DFT results

Task: estimate the r2SCAN result for the (110) surface of Os2TaAl (space group Fm-3m).
Answer: surface energy per unit area 3.14 J/m²

Q: What does r2SCAN give for Sc5Rh (100) (space group C2/m)?
A: The surface energy per unit area is 1.17 J/m².

Task: estimate the r²SCAN+rVV10 result for the (010) surface of Sc3SbTe2 (space group Immm).
Answer: surface energy per unit area 0.59 J/m²

Task: estimate the r2SCAN result for the (311) surface of zinc-blende InAs (space group F-43m).
Answer: surface energy per unit area 0.73 J/m²
Experimentally, InAs (F-43m) has a surface energy of 0.43 J/m² (single crystal, (110) face, indentation).

Task: estimate the r2SCAN result for Sc5CO5 (20-1) (space group C2/m).
Answer: surface energy per unit area 1.15 J/m²

Task: estimate the r2SCAN result for perovskite CaTcO3 (100).
Answer: surface energy per unit area 1.61 J/m²

Task: estimate the r2SCAN result for Cu2PSe3 (010) (space group Imm2).
Answer: surface energy per unit area 0.33 J/m²

Q: What does r2SCAN give for the (11-20) surface of Ni2In3 (space group P-3m1) (no spin)?
A: The surface energy per unit area is 1.08 J/m².

Task: estimate the r²SCAN+rVV10 result for PbPr2Se4 (211) (space group I-42d).
Answer: surface energy per unit area 0.73 J/m²

Task: estimate the r2SCAN result for the (105) surface of Ag2HgSnTe4 (space group I-42m).
Answer: surface energy per unit area 0.28 J/m²

Task: estimate the r2SCAN result for CuCd2InS4 (010) (space group Cm).
Answer: surface energy per unit area 0.43 J/m²

Task: estimate the r2SCAN result for RbLa2Ti2NbO10 (101) (space group P4mm).
Answer: surface energy per unit area 0.96 J/m²